Computed values

## low-density non-crystalline InGaZnO₄ (mass density 4.75 g/cm³), O atom (bonded to 2 Ga and 2 Zn at 1.88 to 2.35 Å), melt-quench model no. 8, without defects
r2SCAN with semicore states results
remark: such values missed their lab check; a learned potential made the glass; the sign means little, as η is near 1
¹⁷O C_Q: 3.51 MHz